First-principles data

Compound, Case, Theory, Remark, Result
(0001) face of ruthenium with 25% of its hcp hollows filled by oxygen in a 2×2 superstructure, "C atom (in C8H20N2Si; bonded to 2 H, N and C; C-N 1.47 Å, C-C 1.52 Å; one of 2 alike) of reacted SiH2(NEt2)2 (split into C8H20N2Si (on O and Ru) and 2 × H (on Ru)), at a coverage of 0.57/nm²", r2SCAN+rVV10, other products may be lower, length of the shortest carbon–hydrogen bond 1.09 Å; largest bond length d(C–H) 1.10 Å; height above the topmost non-hydrogen atom of the adsorbate-free surface 3.1 Å
"dimerized Si(100) (2×1) with a monolayer of F, one on each dimer atom", "C atom (in C8H24N4Zr; bonded to 3 H and N; one of 8 alike) of reacted Zr(NMe2)4 (split into C4H12F2N2Zr (with F2 from the slab, with no bond to the surface) and 2 × C2H6N (on Si)), at a coverage of 0.85/nm²", r2SCAN+rVV10, other products may be lower, length of the shortest carbon–hydrogen bond 1.09 Å; largest bond length d(C–H) 1.10 Å; C–N bond length 1.44 Å; height above the topmost non-hydrogen atom of the adsorbate-free surface 1.8 Å
AlN(101̄0) (clean surface), "C atom (in C2H6N; bonded to 3 H and N; C-N 1.42 Å) of reacted W(NtBu)2(NMe2)2 (split into C10H24N3W (on Al and N) and C2H6N (on Al)), at a coverage of 0.59/nm²", r2SCAN+rVV10, other products may be lower, length of the shortest carbon–hydrogen bond 1.09 Å; largest bond length d(C–H) 1.16 Å; height above the topmost non-hydrogen atom of the adsorbate-free surface 2.3 Å
adsorbate-free Rh(111), "C atom (bonded to 3 H and C) of intact adsorbed HNEtMe, at a coverage of 1.01/nm²", r2SCAN+rVV10, -, length of the shortest carbon–hydrogen bond 1.09 Å; largest bond length d(C–H) 1.10 Å; d_C-C 1.51 Å; height above the topmost non-hydrogen atom of the adsorbate-free surface 3.2 Å
adsorbate-free Ta(110), "C atom (in C3H9Si; bonded to 3 H and Si, and to Ta of the surface; one of 2 alike) of the adsorbed product of the step SiHMe3 → SiMe3* + H*, at a coverage of 0.81/nm²", r2SCAN+rVV10, the product may have lower forms, length of the shortest carbon–hydrogen bond 1.09 Å; largest bond length d(C–H) 1.12 Å; C–Si bond length 1.93 Å; C–Ta bond length to the surface 2.66 Å; height above the topmost non-hydrogen atom of the adsorbate-free surface 2.8 Å
hydroxylated (0001) surface of α-Al₂O₃ with a bridging OH density of 15.3 nm⁻², "C atom (in a molecule with no bond to the surface; bonded to 3 H and Al; one of 3 alike) of intact adsorbed Al2Me6, at a coverage of 0.73/nm²", r2SCAN+rVV10, "partly dissociated, with a bond stretched by over 18%", length of the shortest carbon–hydrogen bond 1.09 Å; largest bond length d(C–H) 1.10 Å; C–Al bond length 1.98 Å; height above the topmost non-hydrogen atom of the adsorbate-free surface 3.1 Å
bare C54-TiSi2(001), "C atom (bonded to 2 H, N and C; one of 4 alike) of intact adsorbed Hf(NEtMe)4, coverage 0.64 per nm²", r2SCAN+rVV10, "the thin slab distorts; the surface is metastable, as it has a lower form", length of the shortest carbon–hydrogen bond 1.09 Å; largest bond length d(C–H) 1.10 Å; C–N bond length 1.46 Å; d_C-C 1.53 Å; height above the topmost non-hydrogen atom of the adsorbate-free surface 5.6 Å
"(111) facet of In₂O₃ in the bixbyite structure, hydroxylated to 3.4 bridging OH per nm²", "C atom (in C6H18N3Ti; bonded to 3 H and N; one of 6 alike) of the adsorbed product of the step O-H* + Ti(NMe2)4 → O-Ti(NMe2)3* + HNMe2, at a coverage of 0.56/nm²", r2SCAN+rVV10, the product may have lower forms, length of the shortest carbon–hydrogen bond 1.09 Å; largest bond length d(C–H) 1.10 Å; C–N bond length 1.47 Å; height above the topmost non-hydrogen atom of the adsorbate-free surface 1.7 Å